Calculated properties

Within HSE06, a pair made of interstitial lithium and a carbon-on-oxygen substitution (Li_i–C_O) in low quartz (silicon(IV) oxide) (total magnetic moment 2 μB for q = +1 and 1 μB for q = 0, metastable configuration at q = 0) (remark: the pair isn't bound at some charges; such values missed their lab check) is found to have a PL FWHM (0 K, electron capture, initial charge +1) of 0.71 eV and an emission FWHM at 0 K for hole capture in charge state 0 of 0.69 eV.
Within RPBE, Bi on Ge's site next to interstitial F in diamond-cubic Ge [Fd-3m] (at the measured lattice, charge 0, C3v symmetry, local vibrational mode: the only one, mainly a stretch of Ge-F) (remark: the cell may be too small; may depend on the cell's size and k-points) is found to have a vibrational frequency in the harmonic approximation of 329 cm^-1.
Within r2SCAN ΔSCF on r2SCAN+rVV10 geometries, a Mo atom (in Cl4Mo; bonded to 4 Cl, and to 5 Cu of the surface) of the adsorbed product of the step MoCl5 → MoCl4* + Cl* on bare (110)-oriented copper surface (adsorption density 0.93 nm⁻²) (remark: not checked against measurements; the product may have lower forms; about the mean of a spin-split line; less sure for a transition metal in a compound) is found to have a vacuum-referenced Mo 3d5/2 binding-energy shift from Mo bonded to 6 C in gas-phase molybdenum hexacarbonyl (using the adsorbate-free surface's work function) of -2.24 eV, an initial-state part of the Mo 3d5/2 shift (relative to Mo bonded to 6 C in gaseous hexacarbonylmolybdenum, after adding the adsorbate-free surface's work function) of 0.59 eV and a final-state (screening) part of the Mo 3d5/2 shift (relative to Mo bonded to 6 C in gaseous hexacarbonylmolybdenum, after adding the adsorbate-free surface's work function) of -2.83 eV.
Within TASK, an N vacancy near the interface of Si3N4 on the polar faces of GaN (1.8 Å deep in a-Si3N4 on N-face GaN (000-1), interface 2, 3 Si neighbours) (remark: one site in one model; a metastable level in HSE06; the same calculation in HSE06 missed its lab check) is found to have a (+1/0) charge transition level above the VBM of GaN of 2.83 eV and a (0/-1) charge transition level above the VBM of GaN of 1.40 eV.